Computed values

[r2SCAN+rVV10] CsCdNO₃Cl₂ (P6₃/mmc): volumetric mass density = 3.36 g cm⁻³, energy relative to competing phases = 33 meV/atom, E_coh = 3.48 eV atom⁻¹
[r2SCAN] Zr₈C₄O₃ (C2/m): volumetric mass density = 6.80 g cm⁻³, energy relative to competing phases = 50 meV/atom, E_coh = 7.34 eV atom⁻¹, DOS(E_F) = 0.34 per eV per atom
[r2SCAN] La-Ag-In compound La₂AgIn₈ (P4/mmm): volumetric mass density = 7.49 g cm⁻³, energy relative to competing phases = 6 meV/atom, E_coh = 3.17 eV atom⁻¹, DOS(E_F) = 0.42 per eV per atom
[HSE06] Ba24W6TcSbO48 (Fm-3m), no spin: volumetric mass density = 6.48 g cm⁻³
[r2SCAN+rVV10] Ba₃Sb₂O (Pbam): volumetric mass density = 5.55 g cm⁻³, energy relative to competing phases = -22 meV/atom, E_coh = 4.31 eV atom⁻¹
[r2SCAN] V4W3Al (Im-3m): volumetric mass density = 11.32 g cm⁻³, energy relative to competing phases = 27 meV/atom, E_coh = 5.93 eV atom⁻¹, DOS(E_F) = 0.35 per eV per atom
[r2SCAN] Sc4In2O9 (P-3c1): volumetric mass density = 5.09 g cm⁻³, energy relative to competing phases = 45 meV/atom, E_coh = 6.23 eV atom⁻¹
[r2SCAN+rVV10] NbCuO₃F (P-1): volumetric mass density = 5.06 g cm⁻³, energy relative to competing phases = 19 meV/atom, E_coh = 5.71 eV atom⁻¹
[r2SCAN+rVV10] Sm-Pd-Ga compound SmPdGa₃ (I-4m2): volumetric mass density = 8.40 g cm⁻³, energy relative to competing phases = 29 meV/atom, DOS(E_F) = 0.35 per eV per atom
[r2SCAN+rVV10] Y₆SbSe₄ (Cmcm): volumetric mass density = 5.81 g cm⁻³, energy relative to competing phases = 3 meV/atom, E_coh = 5.36 eV atom⁻¹, DOS(E_F) = 0.53 per eV per atom
[r2SCAN] Ti2AgBe2 (P4/mbm), no spin: volumetric mass density = 5.50 g cm⁻³, E_coh = 4.06 eV atom⁻¹, DOS(E_F) = 0.59 per eV per atom
[r2SCAN+U] potassium iron titanium oxide (KFeTi₃O₈) (Cm): volumetric mass density = 3.98 g cm⁻³, energy relative to competing phases = 22 meV/atom